Calculated properties

| Formula | System | Functional | Remark | Result |
|---|---|---|---|---|
| aqueous-phase [Hf(OH)₂(H₂O)₆]2+ | dodecahedral, singlet | ωB97M-V/SMD//B3LYP-D4 with no outer waters | - | Hf–OH Wiberg bond index 0.83; minimum Hf–water Wiberg bond order 0.30; largest Hf–water Wiberg bond order 0.34 |
| gas-phase dissociative electron attachment e⁻ + Si(nBu)F2 → Si(nBu)F⁻ + F | - | CCSD(T)//ωB97X-D3(BJ) | not checked against measurements | thermodynamic threshold (T = 0 K) 4.73 eV |